compound; case; functional; remark; binding energy per atom against isolated adatoms (positive if bound) [eV]; energy to detach one atom as an isolated adatom [eV]; energy per atom relative to the bulk metal [eV]; binding energy per atom against free atoms (positive if bound) [eV]; energy to split into adsorbed clusters of 2 and 2 atoms [eV]
a 4-atom Au cluster on TiN(111), with a full layer of NH in the places of the next N; lowest form found, unreacted with the surface; r²SCAN+rVV10; "this method missed its lab check; a larger cell may hold a lower, longer shape; an idealized termination"; 0.59; 0.60; 1.52; 2.30; 1.09